| Formula | Symmetry | Functional | Mean atomic volume [Å3/atom] |
|---|---|---|---|
| La2Sc2HfZrPt4 | C222 | PET-OMat-S (machine-learned potential) | 23.4 |
| Ti-Ag-Al compound Ti₂AgAl₃ | #156 | PET-OMat-S (machine-learned potential) | 17.0 |
| BaYTeSeH | #47 | SG4 | 27.9 |
| KIn₂ClBr₂ | #139 | DFT (r2SCAN) | 35.0 |
| Na2TeI6 | R-3 | PBEsol+D3 | 35.8 |
| ScBN₂ | #12 | PET-OMAD-S (machine-learned potential) | 9.0 |
| Ba₃GeO | #221 | DFT (r2SCAN) | 31.0 |
| Na3LiB4C4 | P-6m2 | hybrid DFT (HSE06) | 9.1 |
| In₂BSb₃ | #119 | DFT (r2SCAN) | 29.0 |
| Ag-Cu compound Ag₂Cu₅ | #139 | DFT (PBEsol) | 12.9 |
| gold silver sulfide AuAgS₄ | #13 | DFT (r2SCAN) | 20.8 |
| Co-Cu-Al compound Co₂Cu₃Al₂ | #160 | DFT (PBEsol) | 12.0 |
| Mo₂O₂ICl₇ | #1 | rev-vdW-DF2 | 24.1 |
| WReSSe3 | Pmn21 | rVV10 | 20.3 |
| HfZrS₂Te₂ | #10 | rev-vdW-DF2 | 26.3 |
| Ge4Se5O3 | P1 | DFT (PBEsol) | 22.6 |